First-principles data

monoclinic barium orthotellurate (Ba$_3$TeO$_6$) (P2$_1$/c) was studied in r2SCAN, where its electron Fröhlich coupling constant equals 2.92, its electron polaron binding energy equals 146 meV, its electron effective mass including polaronic renormalisation equals 1.2 m_0 and its mean longitudinal optical phonon energy equals 48 meV.
Within r2SCAN+rVV10, monoclinic C$_4$H$_8$CuF$_2$N$_2$O$_2$ (P2$_1$/c) (remark: without LO-TO splitting) is found to have a highest phonon wavenumber at q = 0 (without LO–TO splitting) of 3320 1/cm.
Within r2SCAN, Sr2ZnWO6 (P21/c) (at 600 K) is found to have a median mean free path of heat carriers of 3.0 nm, a median group speed of heat-conducting phonon modes of 2.4 km/s and a median phonon scattering time for heat-carrying modes of 1.4 ps.
Holes in NH4AgMoS4 (I-4) was studied in HSE06+SOC, where its absolute Seebeck coefficient S(T = 600 K) at doping level N = 1e+18 cm⁻³ equals 768 μV/K, its absolute Seebeck coefficient S(T = 600 K) at doping level N = 1e+19 cm⁻³ equals 570 μV/K, its absolute Seebeck coefficient S(T = 600 K) at doping level N = 1e+20 cm⁻³ equals 371 μV/K and its absolute Seebeck coefficient S(T = 600 K) at doping level N = 1e+21 cm⁻³ equals 172 μV/K.
Electrons in CuGa2AsSe2 (I-4m2) was studied in r2SCAN+SOC (remark: The undoped crystal's own electrons and holes change the coefficient by 10 μV/K or more up to 10¹⁸ per cm³ at 600 K and up to 10¹⁹ at 900 K, and the second set's often at heavier doping and lower temperature too. Those values hang on the gap, and on giving electrons and holes the same relaxation time. r2SCAN usually makes a gap too narrow. HSE06 gives these bands a gap of 0.82 eV), where its absolute Seebeck coefficient S(T = 900 K) at doping level N = 1e+18 cm⁻³ equals -97 μV/K, its absolute Seebeck coefficient S(T = 900 K) at doping level N = 1e+19 cm⁻³ equals -127 μV/K and its absolute Seebeck coefficient S(T = 900 K) at doping level N = 1e+20 cm⁻³ equals -123 μV/K.
tetragonal lutetium pyrosilicate (Lu$_2$Si$_2$O$_7$) (P4$_3$2$_1$2) (at a temperature of 600 K) was studied in r2SCAN, where its lattice thermal conductivity equals 3.4 W m-1 K-1, its κ$_L$ (isotopically pure) equals 3.4 W m-1 K-1, its lattice thermal conductivity κ$_L$ for 100 nm grains equals 2.5 W m-1 K-1, its lattice thermal diffusivity equals 1.1 mm²/s, its isochoric heat capacity Cv equals 3.13 MJ/(m³ K) and its mode-heat-capacity-weighted average anharmonic linewidth as a percentage of frequency equals 2.8.
BaSrAs2 (P-62m) was studied in HSE06+SOC, where its undoped electrical conductivity over relaxation time at 600 K equals 0.0017 ×10¹⁸ per Ω m s and its undoped electrical conductivity over relaxation time at 900 K equals 0.052 ×10¹⁸ per Ω m s.
Within PBEsol+SOC, ullmannite-type PdSbTe is found to have a superconducting critical temperature T$_c$ at μ* = 0.10 of 0.31 K and a superconducting critical temperature T$_c$ at μ* = 0.16 of 0.00 K.